ordered Cd₀.₅Zn₀.₅SnAs₂ (I-4), 1.5 GPa | MACE-MPA-0 (machine-learned potential) (remark: without LO-TO splitting) | highest phonon wavenumber at q = 0 (without LO–TO splitting) 228 cm⁻¹
intermetallic NiPtBi₂ (P-3m1) | HSE06 | bulk elastic modulus 110 GPa